Calculated properties

compound; case; functional; remark; absolute IR intensity A per cell (E-field perpendicular to the surface) [km/mol]
otherwise H-covered Si(110); band of the Si-H stretch of SiH bonded to three Si (2 modes per cell) at the reacting site after the step Cl* + H* → HCl(g) (at two bonded surface atoms (Ge-Cl and Ge-H)), 1.3 nm² cell; PBEsol; "not checked against measurements; the product may have lower forms"; 18
amorphous SiO2 with 4.1 OH per nm²; "band of the antisymmetric Hf-Cl stretch of Cl bonded to Hf (mixed with the torsion of OH bonded to Si; one mode per cell) at the reacting site after the step O-H* + HfCl4 → O-HfCl3* + HCl, 1.5 nm² cell"; r²SCAN+rVV10; "not checked against measurements; one small patch, and a learned potential made the glass; the product may have lower forms; less sure, as it couples to atoms that were held"; 0.5